First-principles data

Compound & Case & Method & Remark & Result \\
\hline
a-In-Ga-O (cation ratio In:Ga = 1:2) & Ga atom (bonded to 5 O; 3.64 Å from the defect) at an O vacancy holding one H (charge -1; as H on metal; the missing O was bonded to 1 In and 3 Ga; nearest metals In at 2.0 Å, Ga at 2.1 Å, Ga at 2.2 Å, Ga at 2.4 Å and Ga at 3.2 Å) & DFT-r2SCAN & not checked against measurements; a learned potential made the glass; metals trap two of the electrons, and in HSE06 such forms are almost never as stable as charge +1; without the cell's charged background, about 0.2 eV higher per unit of positive charge; with the core hole its sign may differ & Ga 1s XPS binding energy shift (initial-state approximation) referenced to the mean of all Ga sites in the defect-free film -0.32 eV; Ga 1s BE shift (initial state only, same atom, defective minus pristine) -0.21 eV \\
MoCl$_2$* → MoCl* + Cl* on Mo(110) already carrying 6.2 × 10¹⁴ I adatoms/cm² & 1.12 nm² cell & rev-vdW-DF2 & - & d(Mo–Cl) at the transition state for the bond being cleaved 3.02 Å; magnitude of the imaginary frequency at the transition state in the rigid-slab approximation 36 cm⁻¹; net charge on the adsorbate at the saddle point (Bader partitioning) -0.47 e; zero-point energy contribution to the forward activation barrier -0.01 eV \\
an O vacancy holding one H in amorphous In-Ga oxide (In:Ga = 3:1) & charge +1, with H bonded to In at 1.88 Å, In at 2.07 Å, and 2.60 Å from the nearest O & DFT-r2SCAN & a learned potential made the glass; this method's wavenumbers just missed their lab check & largest harmonic wavenumber of the hydrogen vibrations 1356 cm⁻¹; net charge on H by Bader partitioning -0.48 e \\
gas-phase dissociative ionization e⁻ + SiH2Et2 → SiHEt2⁺ + H + 2 e⁻ & - & PBE0-D3(BJ)//ωB97X-D3(BJ) & not checked against measurements & thermochemical reaction threshold ΔE(0 K) 10.28 eV \\
Si(100)-(2×1), with one OH and one H on each dimer, and every OH on the same side of the row, after replacing 0.8 OH per nm² by Cl & reaction OH(surface) + HCl(g) → Cl(surface) + H2O(g), 1.18 nm² cell & HSE06//r²SCAN+rVV10 & r2SCAN+rVV10 missed its lab check on metals & mean energy of reaction for building up this coverage from zero -0.19 eV \\
alpha-cristobalite SiO$_2$ (101) surface bearing 4.9 F per square nanometre & ligand transfer F* + HI → I* + HF, which hands I to a top Si atom (originally bonded to 3 O and 1 F), 1.63 nm² cell & r²SCAN+rVV10 & this method missed its lab check on barriers & E$_a$ from the adsorbed state 1.94 eV; ΔE$_{TS}$ (relative to the separated reactants) 1.70 eV; barrier for the reverse step, starting from the adsorbed products 1.19 eV; max_(i<j) (E$_j$ − E$_i$) along the reaction path, including desorption 1.94 eV \\
wurtzite GaN co-doped with Mg (16.7% of cation sites) and Ge (16.7% of cation sites) & stress-free, one quasi-random Ga32Mg8Ge8N48 cell & r²SCAN+rVV10 & - & mean basal-plane Born effective charge of N (⊥ c) -2.59 e; mean Born effective charge of nitrogen parallel to the c axis -2.71 e \\
amorphous HfO$_2$ surface with an OH density of 6.7 nm⁻² & reaction O-H* + Hf(MeCp)2Me2 → O-Hf(MeCp)Me2* + MeCpH (Hf(MeCp)2Me2 = dimethylbis(methylcyclopentadienyl)hafnium) at a full inhibitor layer of aniline (bound by aniline + OH* → C6H6N* + H2O; 4.2 per nm²), 1.19 nm² cell & optB88-vdW//r²SCAN+rVV10 & not checked against measurements; from a constrained structure, not a true saddle; one patch of a glass that a learned potential made & saddle-point energy relative to the isolated reactants 5.64 eV; transition-state energy difference between the inhibited and uninhibited surfaces (inhibited − uninhibited, each at its best site) 5.85 eV \\
the gas-phase reaction HfI2 → HfI + I & - & ωB97M(2)//PBE0-D3(BJ) & not checked against measurements; spin-orbit coupling is treated only roughly & BDE at 298 K 381.6 kJ mol⁻¹ \\
reaction Ta(CH$_3$)$_2$* + H* → Ta(CH$_3$)* + CH$_4$* on Si-terminated TaSi$_2$(10$\bar{1}$2) & - & harmonic transition-state theory on r²SCAN+rVV10//rev-vdW-DF2 & the same calculation in rev-vdW-DF2 missed its lab check on barriers & log₁₀(k$_1$/s⁻¹), forward step, per site with θ = 1 for each adsorbed reactant, T = 200 °C 3.3; log₁₀(k$_1$/s⁻¹), forward step, per site with θ = 1 for each adsorbed reactant, T = 300 °C 5.0; log₁₀(k$_1$/s⁻¹), forward step, per site with θ = 1 for each adsorbed reactant, T = 400 °C 6.3; 300 °C reverse rate constant per site at unit coverages, log10(k/s⁻¹) 0.7 \\
pair of neutral Se and In atoms in vacuum & lowest electronic state found, relative to the separate atoms & scalar-relativistic r²SCAN & not checked against measurements & interaction potential at an internuclear distance of 0.3 Å 10033.5 eV; interaction potential at an internuclear distance of 0.35 Å 6778.0 eV; interaction potential at an internuclear distance of 0.45 Å 3387.2 eV; interaction potential at an internuclear distance of 0.5 Å 2427.4 eV; interaction potential at an internuclear distance of 0.6 Å 1355.0 eV; interaction potential at an internuclear distance of 0.7 Å 812.9 eV \\
gas-phase reaction Al(CH3)3 + SiH(OSiH3)3 → AlH(CH3)2 + Si(CH3)(OSiH3)3 & second reactant: a molecular model of a hydride; surface modeled: silica & transition-state theory with Eckart tunneling on PBE0-D3(BJ)//ωB97X-D3(BJ) & not checked against measurements & log10 rate constant (cm3 molecule-1 s-1, 100 °C, high-P limit) -25.7; log10 rate constant (cm3 molecule-1 s-1, 200 °C, high-P limit) -23.7; log10 rate constant (cm3 molecule-1 s-1, 300 °C, high-P limit) -22.3; log10 rate constant (cm3 molecule-1 s-1, 400 °C, high-P limit) -21.3 \\